{"compound": "NbPdSe6Ta", "space_group": "Cm, monoclinic", "method": "r2SCAN+rVV10", "density of states within about 0.2 eV of the Fermi level [states/eV per atom]": 0.140}
{"compound": "CoGaO3", "space_group": "Pm-3m, cubic", "method": "r²SCAN", "density of states within about 0.2 eV of the Fermi level [states/eV per atom]": 0.627, "spin polarisation near the Fermi level [%]": -65.59}
{"compound": "MoRuSi", "space_group": "F-43m, cubic", "method": "PBE", "remark": "doubtful", "density of states within about 0.2 eV of the Fermi level [states/eV per atom]": 0.128}
{"compound": "MoRuN2", "space_group": "P3m1", "system": "at 10 GPa", "method": "PBE+rVV10L", "density of states within about 0.2 eV of the Fermi level [states/eV per atom]": 0.634}